Computed values

monoclinic gallia, Se replacing O (Se(O)), O site, CN = 3 (Ga), d_avg = 1.91 Å, M = 1 μB (q = +3), 0 μB (q = +2) / DD-r²SCAN (remark: one charge is never the lowest (negative U); the host also self-traps holes; such barriers missed their lab check, and real ones can be far lower) / hole capture barrier Eb (classical, CCD, initial charge state q = +2) 0.02 eV / nonradiative hole capture barrier in the Marcus approximation, charge state +2 before capture 0.01 eV